{"formula": "zincite (zinc oxide)", "case": "Zn-site Mn (Mn_Zn), charge 0, spin 5/2, about C3v symmetry", "xc": "DFT-HSE06", "combined contribution of all manganese atoms to the net spin magnetisation [electrons]": 4.63, "combined contribution of all oxygen atoms to the net spin magnetisation [electrons]": 0.32, "combined contribution of all zinc atoms to the net spin magnetisation [electrons]": 0.05}